Simulation summary

monoclinic hafnium oxide, Te atom occupying an O lattice site, O site in a shell of 4 Hf, mean radius 2.20 Å, charge states +6 and +5 with net moments of 0 μB and 1 μB respectively
functional: r²SCAN
remark: it has rearranged away from the named sites; one charge is never the lowest (negative U); an unsure charge correction; one vibration describes it poorly; such values missed their lab check
Huang–Rhys factor for lattice relaxation after the charge-state change +5 → +6, evaluated in charge state +6: 27
ħω_eff, charge state q = +6, along the +6/+5 configuration coordinate: 42 meV
Huang–Rhys factor for lattice relaxation after the charge-state change +6 → +5, evaluated in charge state +5: 69
ħω_eff, charge state q = +5, along the +6/+5 configuration coordinate: 30 meV
photoluminescence linewidth at 0 K for recombination of a conduction-band electron with the defect in charge state +6: 0.43 eV